{"formula": "MgCd2Zn2S5", "sg": "R3m", "xc": "MACE-MPA-0 (machine-learned potential)", "volume [Å³ per atom]": 23}